wurtzite CdSe (P63mc) with I on 6.25% of the Se sites (1.1×10²¹ cm⁻³), periodic array of neutral dopants, at the undoped r2SCAN+rVV10 lattice, no spin-orbit coupling | TASK on r²SCAN geometries (remark: not checked against measurements) | free electrons per dopant: 1